Relaxed structures from a DFT study of the aqueous cleavage of the Ge-H bond of GeH3-H by NH2O⁻; 3 further explicit waters

They can include metastable forms and fragments. Learned potentials proposed many of the starting structures.

The reactants' complex (1 Ge, 12 H, 1 N and 4 O atoms, charge -1, singlet), relaxed in B3LYP-D4 in a continuum of water:
18
pbc="F F F"
Ge -1.606 1.155 -1.313
H -0.313 0.825 -2.077
O 0.446 -0.903 1.148
N 1.146 0.325 1.365
O -1.923 -0.775 2.131
O 2.966 0.219 -0.667
O 0.972 -1.836 -1.182
H -2.361 -0.146 -0.988
H -1.26 1.891 -0.008
H -2.498 2.057 -2.185
H 0.462 1.09 1.304
H 1.464 0.331 2.341
H -0.979 -0.824 1.726
H -2.471 -0.403 1.425
H 2.367 0.368 0.131
H 2.5 -0.516 -1.112
H 0.741 -1.446 -0.253
H 0.348 -1.412 -1.788

The products' complex (1 Ge, 12 H, 1 N and 4 O atoms, charge -1, singlet), relaxed in B3LYP-D4 in a continuum of water:
18
pbc="F F F"
Ge -0.413 -0.381 -1.998
H 0.572 -1.935 1.296
O -0.12 0.713 -0.245
N 1.24 0.897 0.115
O 0.878 1.834 2.681
O -1.629 0.561 1.898
O -0.721 -1.327 -3.69
H 0.415 -1.517 -1.35
H -1.911 -0.227 -1.655
H 0.364 0.722 -2.748
H 1.683 1.46 -0.622
H 1.705 -0.02 0.072
H -0.036 1.493 2.734
H 1.142 1.545 1.758
H -1.629 -0.363 2.186
H -1.06 0.573 1.064
H 0.75 -1.894 2.035
H -1.231 -2.136 -3.533

An intermediate (1 Ge, 12 H, 1 N and 4 O atoms, charge -1, singlet), relaxed in B3LYP-D4 in a continuum of water:
18
pbc="F F F"
Ge 2.315 -0.901 1.032
H -1.922 0.548 -2.294
O 0.66 -0.235 0.513
N -0.187 0.303 1.528
O -0.995 -1.636 -1.308
O 0.422 1.449 -1.754
O -2.537 1.176 0.146
H 3.059 0.279 1.673
H 2.899 -1.374 -0.3
H 2.018 -2.026 2.034
H 0.332 1.052 2.002
H -0.343 -0.435 2.225
H -0.385 -1.253 -0.644
H -1.392 -0.821 -1.732
H -0.492 1.138 -2.015
H 0.611 0.91 -0.958
H -1.738 0.883 0.651
H -2.323 0.944 -0.8
